DFT results

Q: What does r2SCAN give for the (100) surface of BaFeRhAs2 in I-4m2 (7.9 Å film)?
A: The density of states within about 0.2 eV of the Fermi level is 0.480 states/eV per atom, the spin polarisation near the Fermi level is 36.10 % and the largest spin moment on one atom is 2.661 μB.

Task: estimate the WC result for the BiCa(110) surface in No. 123 (10.5-Å-thick slab) (remark: doubtful: it includes the strain energy of another functional's geometry).
Answer: surface energy 0.5 J/m²

Task: estimate the LDA result for a 2D form of hafnium(IV) sulfide in No. 166 (1L).
Answer: electron affinity 5.4 eV

Task: estimate the PET-OMAD-S (machine-learned potential) result for BiLa₄AsPTe in No. 10.
Answer: energy of mixing from La4BiAs2Te and La4BiP2Te in the P2/m structure 1.364 meV/atom

Task: estimate the DD-RSH-CAM result for Cr substituting for Sn in Cd2SnSe4 in I-4 (1 in 5).
Answer: calculated widest gap near the Fermi level 1.707 eV, calculated gap between filled and empty levels 1.707 eV, net spin moment of the cell 2 μB and largest spin moment on one atom 3.132 μB

Q: What does HSE06 give for the Mo₁₁V(001) surface in No. 71 (13.2-Å-thick slab) (remark: doubtful: it includes the strain energy of another functional's geometry)?
A: The surface energy is 3.2 J/m².

Task: estimate the MACE-MPA-0 (machine-learned potential) result for Mo₄V in No. 12.
Answer: formation energy -0.1 eV per atom

Q: What does r2SCAN give for a (100)-oriented slab of Al₂Zn₂Sr (approximately 8 Å thick, indexed in the ordered unit cell, with Si on the outermost Al sites)?
A: The work function is 3.7 eV.

Task: estimate the r2SCAN+SOC result for a Sb_{Se} center in Cd₅Se₂Te₃ in No. 8 (sublattice concentration 1/6) (remark: doubtful: it includes the strain energy of another functional's geometry).
Answer: substitution energy 2.1 eV

Task: estimate the HSE06 result for Pb substituting for Al (next to 2 N) in Ga3Al2N2As3 in Cm (1 in 8) (remark: doubtful: it includes the strain energy of another functional's geometry).
Answer: substitution energy 2.3 eV

Q: What does optB88-vdW give for CrCu₂S₄ in No. 121?
A: The calculated smallest direct gap is 0.708 eV.

Task: estimate the PET-OMAD-S (machine-learned potential) result for Sn₂Ti₆ZrSi₂ in No. 160.
Answer: bulk modulus 121 GPa

Task: estimate the PBEsol result for an Ag_{Mn} center in Ni₃Pd₃FeMn in No. 99 (sublattice concentration 1/4).
Answer: lattice constant a 3.739 Å, lattice constant c 7.214 Å, mean distance from the doped site to its 12 nearest neighbours 2.705 Å and change in volume per atom 0.810 %

Task: estimate the LAK result for a Li_{W} center in tungstia in No. 129 (sublattice concentration 1/8).
Answer: net spin moment of the cell 1 μB and largest spin moment on one atom 1.389 μB

Q: What does PBEsol give for Co substituting for Ni in ScNi2Zn10 in P-1 (1 in 4)?
A: The substitution energy is 0.5 eV.

Q: What does r2SCAN+SOC give for InRhNbNa in No. 216?
A: The volume is 17 Å³ per atom.

Q: What does r2SCAN+SOC give for the SnPdBa(001) surface in No. 198 (10.6-Å-thick slab)?
A: The density of states within about 0.2 eV of the Fermi level is 0.581 states/eV per atom.

Task: estimate the PBEsol result for the (101) surface of Co2PdNi2 in I4/mmm (10.0 Å film).
Answer: mean distance to the nearest neighbour 2.398 Å, distance between the film's outermost nuclei 9.107 Å and shortest distance between two atoms 2.306 Å

Task: estimate the PET-MAD-S 1.6 (machine-learned potential) result for a neutral Vac_{Ge} center (next to 6 Hf and 3 Ti) in TiHfGe in No. 157 (relative to the pure elements, supercell of 27 atoms).
Answer: formation energy 3.8 eV

Task: estimate the HSE12s result for a 2D form of Nb₂CSe₂ in No. 166 (thickness of 3 layers).
Answer: calculated band gap 0.0 eV

Q: What does HSEsol give for a (100)-oriented slab of Ni₈Nb (thickness ≈ 11 Å, indexed as {110} in the underlying cubic cell, Pd substituted for the outermost Ni)?
A: The net magnetic moment is 0.4 μB per atom.

Q: What does PBEsol give for the Pt₅Co₄Fe(110) surface in No. 47 (4.3-Å-thick slab)?
A: The net magnetic moment is 1.3 μB per atom.

Task: estimate the HSE06 result for the Pd₃Co₅(112̄0) surface in No. 156 (5.2-Å-thick slab).
Answer: calculated band gap 0.0 eV

Task: estimate the MS-B86bl result for a neutral Vac_{Zr} center (site 2 of 3) in Zr₅P₂Se₄ in No. 12 (33-atom supercell).
Answer: density of states within about 0.4 eV of the Fermi level 0.370 states/eV per atom